Computed values

CrMn2Te3 (P6_3/mcm) | r²SCAN+rVV10 | ρ: 6.36 g/cm³ | cohesion energy: 3.50 eV/atom | electronic density of states at the Fermi level N(E_F): 0.19 per eV per atom
PdNa2Br6 (R-3) | r²SCAN+rVV10 | ρ: 4.32 g/cm³ | formation energy ΔE_cp relative to the most competing phases: 7 meV per atom | cohesion energy: 2.69 eV/atom